{"compound": "O diffusion along the Σ5 (001) twist grain boundary in fcc Rh", "method": "r2SCAN", "remark": "this method missed its lab check", "segregation energy from the energetically most favorable site in bulk rhodium (negative if exothermic) [eV]": -1.34}